Computed values

lead iodide [Fm-3m, No. 225] / r²SCAN / relative total energy ΔE of the rutile structure: -80 meV atom⁻¹